[DFT (r2SCAN)] LaAgNb2O7 in I-4m2: high-frequency relative permittivity = 4.73, phonon contribution to the static permittivity = 64.5, refractive index n = 2.18, Δn = 0.012, optical reflectivity at photon energies below Eg = 0.137, electronic polarizability volume = 21.5 Å³ per formula unit
[HSE06 with spin–orbit coupling] orthorhombic SiP in Cmc21, holes: thermoelectric power at 600 K and a carrier density of 1e+18 cm⁻³ = 635 μV/K, thermoelectric power at 600 K and a carrier density of 1e+19 cm⁻³ = 437 μV/K, thermoelectric power at 600 K and a carrier density of 1e+20 cm⁻³ = 245 μV/K, thermoelectric power at 600 K and a carrier density of 1e+21 cm⁻³ = 85 μV/K
[r2SCAN+rVV10] MgGa2I8 in C2/m: one-dimensional rms displacement of Mg atoms at 298 K = 0.167 angstrom, one-dimensional rms displacement of Ga atoms at 298 K = 0.158 angstrom, one-dimensional rms displacement of I atoms at 298 K = 0.173 angstrom
[r2SCAN with spin–orbit coupling] PbC4NH5S2 in P-1, valence-band holes: thermoelectric power at 900 K and a carrier density of 1e+18 cm⁻³ = 715 μV/K, thermoelectric power at 900 K and a carrier density of 1e+19 cm⁻³ = 517 μV/K, thermoelectric power at 900 K and a carrier density of 1e+20 cm⁻³ = 319 μV/K, thermoelectric power at 900 K and a carrier density of 1e+21 cm⁻³ = 122 μV/K